Calculated properties

Crystal, Space group, System, observed, Theory, Result
CaSc8In23, P4/mmm, -, -, r2SCAN, V/N 22.9 Å^3/atom
Nb3Se4, "P6_3/m, No. 176", "(0001) surface plane, slab: large", -, "BEEF-vdW, on RPBE's structures", BEEF-vdW oxygen adsorption energy E_ads -1.83 eV
NiIn3, "Pnma, No. 62", -, -, r2SCAN+rVV10, calculated band gap 0.00 eV
Ba2Pd9Sb3, C2/c, interstitial Co, -, PBEsol, Eb of one added Co atom -1.61 eV; V(host + one Co atom) − V(host) 14.7 Å^3; ΔM_tot of the cell on adding one Co atom 1.48 μ_B
GdPdCu4, F-43m, (100) surface, -, r2SCAN, surface energy γ 1.59 J m⁻²
CaCu6O8, Fm-3m, (111) surface, -, r2SCAN, ΔE_H* (r2SCAN) -1.71 eV
NiAs-type ScTe, -, -, "density 5.65 g/cm³ (hexagonal, 298 K)", r2SCAN, D_calc 5.58 g cm⁻³; formation energy with respect to competing phases -12 meV/atom; atomisation energy per atom 4.49 eV atom⁻¹; density of states at the Fermi level 0.69 per eV per atom
Yb2Sn2O7 pyrochlore, -, -, -, HSE06, calculated Eg (direct) 4.08 eV
SrPdGa3, "Cmcm, No. 63", -, -, LDA, D_calc 7.05 g cm⁻³; formation energy with respect to competing phases -30 meV/atom; density of states at the Fermi level 0.27 per eV per atom
MgSnF6, "Fm-3m, No. 225", -, -, r2SCAN, magnetic moment per atom 0.00 μ_B/atom
Mg32Si15C, "Im-3m, No. 229", -, -, r2SCANh, magnetic moment per atom 0.00 μ_B/atom
PbAs2O6, "P-31m, No. 162", -, -, r2SCAN, elongation of the Wulff shape 1; Wulff shape flatness 1.37; dominant facet family's share of the equilibrium crystal shape (ECS) area 55 %; weighted surface energy γ̄ (Wulff shape) 0.56 J m⁻²; energy of formation for a particle 5 nanometres in size -1.335 eV atom⁻¹; ECS sphericity 0.92
Mn2Se3, "C2/m, No. 12", -, -, r2SCAN, ΔHf -0.78 eV atom⁻¹
Ca2V3O9, "Cc, No. 9", -, -, r2SCAN+U, maximum local magnetic moment 0.70 μ_B; magnetization 0.00 T; energy advantage of parallel spin alignment over the best alternative arrangement -4 meV per magnetic atom
Dy5Tl4, "P6_3/mcm, No. 193", -, -, r2SCAN, D_calc 10.92 g cm⁻³; formation energy with respect to competing phases 12 meV/atom; density of states at the Fermi level 0.69 per eV per atom
Ag2CdSiTe2Se2, "C2, No. 5", -, -, G0W0 from r2SCAN (with r2SCAN's spin-orbit coupling added), calculated lowest direct G₀W₀ quasiparticle gap including SOC 1.59 eV; calculated G₀W₀+SOC gap difference Eg(direct) − Eg(fundamental) 0.00 eV